First-principles data

According to PBEsol, cubic niobium(IV) oxide in Pa$\bar{3}$, cubic has a mean density of states in a window of roughly ±0.4 eV centred on E$_{F}$ of 0.814 states/eV per atom. At the rev-vdW-DF2 level, CdGeIn2O5 in P3m1 shows a heat of formation of -1.30 eV per atom.